{"compound": "zincblende aluminium arsenide", "space_group": "F-43m, no. 216", "system": "Bi dopant on an Al site", "method": "DD-RSH-CAM", "highest stable charge [e]": 2, "lowest stable charge [e]": 0.00}
{"compound": "tungstenite (WS2)", "space_group": "P6_3/mmc", "system": "Al_W center", "method": "hybrid DFT (HSE06)", "remark": "a lower state may be missing; not checked against measurements", "highest stable charge [e]": 0.00}
{"compound": "cubic SrTiO3", "space_group": "Pm-3m", "system": "interstitial B", "method": "DD-RSH-CAM", "remark": "a lower state may be missing; this method missed its lab check", "highest stable charge [e]": 3, "lowest stable charge [e]": 0.00}
{"compound": "CuAu-ordered Ga0.5Al0.5As", "system": "O_i center, atomically ordered alloy", "method": "r2SCAN with HSE06 band edges", "remark": "a further charge may be stable; a lower state may be missing", "highest stable charge [e]": 0.00, "lowest stable charge [e]": -2}